Calculated properties

* RbNaZn2Sb2 in P-3m1: r2SCAN+rVV10 ab-plane effective electron mass 0.063 m_0, m_e*[001] 19 m_0
* CsAuSnS3 in C2/m: r2SCAN+rVV10 shifted to the HSE06 gap principal refractive index at 589 nm (7° from a) 2.23, refractive index at 589 nm nearly normal to the ab plane 2.43, RI at 589 nm (along b) 2.49
* Th3AsN3 in R-3: r2SCAN meta-GGA electron effective mass for density of states calculations 0.41 m_0, CB effective density of states at 300 K 6.5e+18 cm^-3, ΔE to next CB 0.58 eV, hole mass 1.8 m_0, m_h* (DOS) 6.0 m_0, N_V (300 K) 3.7e+20 cm^-3
* Sr4Fe4O11 in Pnnm: r2SCAN+U 3d orbital population per Fe atom (occupied states) 5.7, barycentre of the filled part of the Fe 3d band referenced to the valence band edge E_v -5.83 eV, 2p orbital population per O atom (occupied states) 5.2, barycentre of the filled part of the O 2p band referenced to the valence band edge E_v -2.68 eV
* V4Si2N in Pbam: r2SCAN meta-GGA (remark: metallic, and in good metals electrons carry most of the heat) B/G 1.58, P-wave velocity V_P 8.48 km/s, shear sound velocity 4.97 km/s, average sound velocity 5.51 km/s, Debye temperature (Θ_D) 717 K, lower limit of lattice thermal conductivity 2.0 W m-1 K-1
* K2Np2PuSe6 in C2/m: r2SCAN+rVV10 plasma frequency 0.73 eV, rms electron group velocity at E_F 1.67 ×10⁵ m/s, bulk resistivity × electron mean free path 164 ×10⁻¹⁶ Ω m², minimum plasma frequency 0.06 eV, largest principal value of ω_p 1.14 eV, resistivity × MFP along the best axis 72.3 ×10⁻¹⁶ Ω m²
* Sc4PtGeO in Cmcm: r2SCAN meta-GGA bandgap calculated with spin–orbit coupling (SOC) 0.00 eV
* Sr2AlO3F in P4/nmm: r2SCAN meta-GGA average Bader volume of Sr 15.8 Å^3, average Bader volume of Al 3.4 Å^3, average Bader volume of O 13.7 Å^3, average Bader volume of F 15.5 Å^3
* Y3PtAl3Sn2 in P-62m: r2SCAN meta-GGA real part of the dielectric constant at a wavelength of 633 nm 8.8, imaginary part of the dielectric constant at a wavelength of 633 nm 22
* NbP4S10Cl5 in P-1: HSE06 hybrid DFT calculated band gap 2.04 eV
* CsRbAl2As2O7 in Imm2: r2SCAN meta-GGA calculated direct band gap 4.25 eV
* Pd3PtBi4 in Cm: r2SCAN meta-GGA 400–700 nm absorption cross section per volume of a sphere in water in the small-particle limit 13 μm²/μm³, 700–1350 nm absorption cross section per volume of a sphere in water in the small-particle limit 3.9 μm²/μm³
* H2TeCl6 in C2/c: r2SCAN+rVV10 electron effective mass for density of states calculations 4.6 m_0, CB effective density of states at 300 K 2.5e+20 cm^-3, ΔE to next CB 0.00 eV, hole mass 2.7 m_0, m_h* (DOS) 3.2 m_0, N_V (300 K) 1.4e+20 cm^-3
* NbVCl6 in P-31m: r2SCAN+U+rVV10 4d orbital population per Nb atom (occupied states) 3.6, 3d orbital population per V atom (occupied states) 3.6, barycentre of the filled part of the V 3d band referenced to the valence band edge E_v -1.65 eV, 3p orbital population per Cl atom (occupied states) 5.3, barycentre of the filled part of the Cl 3p band referenced to the valence band edge E_v -4.13 eV
* AgCuNpCl6 in P-31c: r2SCAN+U+rVV10 volume per atom 24.1 Å3/atom
* Pd14GaSn in P4/mmm: r2SCAN meta-GGA volume per atom 15.1 Å3/atom